[optB88-vdW//rev-vdW-DF2] (CH3)2NNH2 on ethylbenzene-modified Ru(0001) (1.3 ethylbenzene molecules nm⁻²), 1.59 nm² cell, PhEt: ethylbenzene (remark: the same calculation in rev-vdW-DF2 missed its lab check on clean surfaces): adsorption energy, with more negative values meaning stronger binding = -1.45 eV
[r2SCAN meta-GGA] amorphous In-Ga-Zn-O (In:Ga:Zn = 2:3:1), O atom (bonded to 1 In, 1 Ga and 1 Zn; 2.86 Å from the defect) at an O vacancy holding one H (charge +1; as H on metal; the missing O was bonded to 1 In, 1 Ga and 2 Zn; nearest metals Zn at 1.9 Å, Zn at 2.0 Å, Ga at 2.1 Å, In at 2.4 Å and In at 3.3 Å) (remark: not checked against measurements; a learned potential made the glass; without the cell's charged background, about 0.2 eV higher per unit of positive charge; with the core hole its sign may differ): initial-state ΔBE(O 1s) vs. the O mean in the defect-free film = -0.03 eV, initial-state ΔBE(O 1s) vs. the same atom without the defect = 0.01 eV